{"compound": "Mg1 N3 Nb2", "space_group": "P6_3/mcm", "system": "species: N2", "method": "DFT (r2SCAN)", "energy to give off N2 [eV per molecule]": 5.13, "mass that the first step gives off as N2 [%]": 11.1}